Task: estimate the PBE result for HfSi3C2Ge2 (Pm).
Answer: density 5.870 g/cm³, mean distance to the nearest neighbour 2.075 Å, lattice constant a 5.167 Å, lattice constant b 3.069 Å, lattice constant c 7.706 Å and β of the conventional cell 90.44 °